Simulation summary

Compound  Space group  Case  Method  Remark  net magnetic moment μ [Bohr magnetons per atom]
monoclinic Pt<sub>5</sub>Ni<sub>7</sub>  P2  -  r2SCAN  -  0.60
Y2Co5P2  P4/mmm  -1.5% biaxial strain in the (001) plane  HSE06  doubtful: the run may have ended in a false, metastable or unconverged electronic or spin state  0.11
CrN  I4/mmm  -  r2SCAN  -  0.00
FeAgO4  I-4  +1.6% biaxial strain in the (100) plane  LDA  -  0.15